Computed values

At the r2SCAN+rVV10 level, Te4Y2Zn (space group Pnma) shows a band center ε_5p − E_VBM of occupied Te states of -2.02 eV. At the DFT-r2SCAN level, chalcopyrite As2BeSn (space group I-42d) shows a band center ε_4p − E_VBM of occupied As states of -3.00 eV. According to r2SCAN+rVV10, Cu2HfTe3 (space group P2_1/m) has a band center ε_5p − E_VBM of occupied Te states of -3.43 eV. According to DFT-r2SCAN, Ag4CdS7Si2 (space group Cc) has a band center ε_3p − E_VBM of occupied S states of -3.24 eV.